FrRh$_5$S$_8$ (space group C2/m) / r2SCAN shifted to the HSE06 gap / calculated absorption threshold measured from the band-gap energy: 0.33 eV / direct absorption edge (α = 10 μm⁻¹): 1.86 eV / absorption coefficient at 589 nm from direct transitions: 22 per μm / photovoltaic efficiency limit of a 0.5 μm film from direct optical transitions: 21.8 %
Ba$_2$YAlSe$_5$ (space group P-1) / r2SCAN+rVV10 shifted to the HSE06 gap / calculated absorption threshold measured from the band-gap energy: 0.77 eV / direct absorption edge (α = 10 μm⁻¹): 3.89 eV / absorption coefficient at 589 nm from direct transitions: 0.00 per μm / photovoltaic efficiency limit of a 0.5 μm film from direct optical transitions: 2.3 %
Ra$_2$CmF$_8$ (space group C2/m) / r2SCAN shifted to the HSE06 gap / calculated absorption threshold measured from the band-gap energy: 0.17 eV / direct absorption edge (α = 10 μm⁻¹): 2.67 eV / absorption coefficient at 589 nm from direct transitions: 0.00 per μm / photovoltaic efficiency limit of a 0.5 μm film from direct optical transitions: 14.7 %
Ca$_4$BiTe$_2$I (space group I4/mmm) / r2SCAN shifted to the HSE06 gap + SOC / calculated absorption threshold measured from the band-gap energy: 0.20 eV / direct absorption edge (α = 10 μm⁻¹): 2.55 eV / absorption coefficient at 589 nm from direct transitions: 6.4 per μm / photovoltaic efficiency limit of a 0.5 μm film from direct optical transitions: 27.3 %